Computed values

According to r²SCAN+rVV10 with HSE06 band edges, the Ti3C2Cl2/1L ZrNCl contact (remark: this method failed a lab check: a barrier's change between two contacts, against spectra) has a Schottky barrier height for electrons of 0.274 eV and a Schottky barrier height for holes of 2.61 eV.